## Tl2CdO2 (P-3m1)
r²SCAN+rVV10 results
shear modulus: 22 GPa
Young's modulus: 57 GPa

## Ni2Ga2Al (P-3m1)
G₀W₀@r²SCAN results
lifetime of electrons at 2 eV by G0W0: 13.6 fs
inelastic mean free path of electrons at 2 eV by G0W0: 10.0 nm
inelastic mean free path of electrons at 5 eV by G0W0: 3.5 nm
lifetime of holes at 2 eV by G0W0: 9.0 fs
inelastic mean free path of holes at 2 eV by G0W0: 1.2 nm